Computed values

Calculations on Sb substituting for Te (site 4 of 4) in MgCd2SeTe2 (space group P3m1, #156) (1 of 12 replaced) with DFT-LDA (remark: doubtful) yield a total magnetization of the cell of 0.002 Bohr magnetons and a largest atomic spin magnetic moment of 0.000 Bohr magnetons.
Calculations on MgCdTe2 (space group Cm, #8) with GLLB-SC yield a conduction-band effective mass of 0.17 m_0.
With DFT (PBEsol), we obtain for vanadium substituting for Mo in Mo3Zn (space group Pm-3n, #223) (1 of 24 replaced) a DOS near EF (about ±0.4 eV) of 0.748 states/eV per atom.
Calculations on a two-dimensional crystal of MoTe2 with r2SCAN meta-GGA yield an ionization potential of 5.05 eV.
With r2SCAN meta-GGA, we obtain for Sr2LiPd4Sb3 (space group P-4m2, #115) a V/N of 22.4 A^3/atom.
With DFT (PBEsol), we obtain for a neutral Sc interstitial in LaScC (space group Pmmn) (36-atom cell) a DOS near EF (about ±0.4 eV) of 0.848 states/eV per atom.
With BLYP, we obtain for Zn substituting for Rh in WRh3 (space group P63/mmc, #194) (1 of 18 replaced) a DOS near EF (about ±0.4 eV) of 0.702 states/eV per atom.
With r²SCAN+rVV10+SOC, we obtain for BaZn3Al4 (space group P4/mmm, #123) a DOS near EF (about ±0.4 eV) of 0.312 states/eV per atom.
With HSE06 hybrid DFT, we obtain for the (010) facet of YSeO3F (space group P21/m, #11) (film 7.0 angstroms in thickness) an ionization potential of 7.52 eV.
With r2SCAN meta-GGA, we obtain for MnMo5Ru2C4N4 (space group P3m1, #156) (small pair separation) (remark: doubtful: the cells may differ in a second way, such as a distortion that only some of them made, so their differences needn't come from the stated change) an E_int of the pair (< 0 for attraction) of -0.536 eV.
With HSE12s, we obtain for ScHfIrRh (space group F-43m) a DOS near EF (about ±0.4 eV) of 0.513 states/eV per atom.
With r2SCAN meta-GGA, we obtain for the neutral Mn vacancy in YMn2Al2C (space group P4/mmm, #123) (24 atoms per supercell, pure elements as reference) a defect formation enthalpy ΔHf of 1.67 eV.
With HSE06 hybrid DFT, we obtain for the (11-20) facet of Co2AgCu (space group R3m, #160) (film 6.5 angstroms in thickness) a calculated band-gap energy of 0.00 eV.
Calculations on Zr4PdAu (space group P4/mmm, #123) with r²SCAN+SOC yield a DOS near EF (about ±0.4 eV) of 0.615 states/eV per atom.
With DFT (PBEsol), we obtain for Cs2PdTe2 (space group Pbam, #55) a Debye temperature (elastic) of 107.5 K.
With r2SCAN meta-GGA, we obtain for the (11-20) facet of Zr4SiC2P (space group P-6m2, #187) (film 5.0 angstroms in thickness) an E_surf of 2.14 J m⁻².
With r²SCAN+rVV10, we obtain for Cl substituting for S (site 6 of 7) in W3MoS7Se (space group Pm, #6) (1 of 28 replaced) a substitutional energy of 1.60 eV.
With HSE12s, we obtain for the (100) facet of YIrSi3 (space group I4mm, #107) (film 4.2 angstroms in thickness) a calculated band-gap energy of 0.00 eV.
With HSE06 hybrid DFT, we obtain for the (110) facet of ZrTiSi4 (space group Pmma, #51) (film 7.6 angstroms in thickness) a work function of 4.17 eV.
Calculations on the (100) facet of Ti2NbCN2 (space group I4mm, #107) (film 7.6 angstroms in thickness) with BLYP (remark: doubtful: it includes the strain energy of another functional's geometry) yield an E_surf of 2.48 J m⁻².
Calculations on In substituting for Si in SrRh6Ge3Si (space group P-6m2, #187) (1 of 6 replaced) with r2SCAN meta-GGA yield a lattice constant a of 7.182 Å, a lattice parameter c of 3.845 Å, a ⟨d⟩ from the doped site to its 9 NNs of 2.632 Å and a per-atom volume change ΔV/V0 of 1.185 %.
Calculations on the (11-20) facet of BaCaS2 (space group P63/mmc, #194) (film 4.2 angstroms in thickness) with HSE06 hybrid DFT yield an ionization potential of 4.59 eV.
Calculations on a neutral Fe vacancy in HfRu2FeC (space group P4/mmm) (30-atom cell) with r2SCAN meta-GGA yield an average displacement of first-nearest-neighbor atoms away from the defect site of -0.171 Å and a largest displacement of a host atom of 0.200 Å.
Calculations on a (110) surface slab of Ca5PdAu4 (thickness ≈ 8 Å, Ag substituted for the outermost Au) with optPBE-vdW yield a DOS near EF (about ±0.2 eV) of 0.609 states/eV per atom.